bare TiN(100) surface, WOCl4 adsorbed on a full inhibitor layer of aniline (bound by aniline → C6H6N* + ½ H2; 4.5 per nm²), less one molecule per cell,, surface cell area 1.78 nm² by r2SCAN+rVV10 -> d(Cl_ads–Ti_surf), shortest 2.40 Å, d(W_ads–N_surf), shortest 2.11 Å, d(O_ads–Ti_surf), shortest 1.99 Å, z(W, precursor) − z(top heavy atom, undisturbed layer) -3.6 Å, net Bader charge on the adsorbed molecule -1.33 e